Calculated properties

## neptunium palladium silicide (NpPd₂Si₂) [I4/mmm]
DFT (PBEsol) results
remark: not the ground state
a: 4.014 angstrom
unit-cell edge length c: 10.25 angstrom
mass density: 10.18 g/cm³
mean distance to the closest neighbouring atom: 2.516 angstrom
minimum nearest-neighbour distance: 2.305 angstrom

## intermetallic UCo₃ [C2/m], Fe(Co) (site 1 of 3), 1 in 27
rVV10 results
DOS near E_F (about ±0.4 eV): 1.631 states/eV per atom

## Hf2MoRu [P4/mmm], Ni substituting for Ru, 1 in 8
r²SCAN+rVV10 results
DOS near E_F (about ±0.4 eV): 0.828 states/eV per atom

## uranium manganese phosphide (UMn₄P₂) [P4₂/mnm]
DFT-LDA results
atomic volume: 12.1 Å^3/atom

## scandium gallium aluminum nitride (Sc₂GaAlN₄) [Pm], neutral Al(Sc) (site 1 of 2), 32-atom cell, from the pure elements
r2SCAN meta-GGA results
E_f: 0.68 eV

## hafnium germanate (HfGeO₄) [I4₁/amd]
HSE06 hybrid DFT results
mass density: 7.605 g/cm³
mean distance to the closest neighbouring atom: 1.798 angstrom
a: 6.645 angstrom
unit-cell edge length c: 6.233 angstrom
average distance between Ge and its 4 nearest neighbours: 1.737 angstrom

## cobalt chromate (CoCrO₄) [Cmcm]
WC results
DOS near E_F (about ±0.4 eV): 0.493 states/eV per atom
spin polarisation near the Fermi level: 26.63 %
maximum atom-resolved spin moment: 0.373 μ_B

## Pb₈S₃Se₃Te₂ [Pm]
SG4 results
remark: doubtful: the cell's symmetry or starting geometry may have kept it from a lower structure
computed widest band gap in the vicinity of the Fermi level: 0.419 eV
computed HOMO-LUMO energy gap ΔE_HL: 0.419 eV

## NaSi6 [Cmcm]
r2SCAN meta-GGA results
DOS near E_F (about ±0.4 eV): 0.230 states/eV per atom

## Sc2CF2 [P-3m1], sheet, 2 layers
vdW-DF3-opt1 results
VBM depth below vacuum: 5.11 eV

## magnesium copper arsenide (MgCuAs) [P3m1], (112̄0) surface, 8.2 Å film
HSE03 results
computed lowest direct bandgap: 0.577 eV

## Sc₂Rh₅B₂Ge [P4/mbm], Ta(Sc), 1 in 8
r2SCAN meta-GGA results
DOS near E_F (about ±0.4 eV): 0.294 states/eV per atom